Calculated properties

compound & system & method & remark & ⁷¹Ga quadrupole coupling constant (C_Q) [MHz] \\
\hline
a-InGaZnO4 & Ga atom (bonded to 6 O; 3.92 Å from the defect) at interstitial H (charge +1; as a hydroxyl; nearest metals Ga at 2.3 Å, In at 2.6 Å, Ga at 2.6 Å, Zn at 2.7 Å and Ga at 2.9 Å) & HSE06 on r2SCAN geometries & such values missed their lab check; a learned potential made the glass & -7.1 \\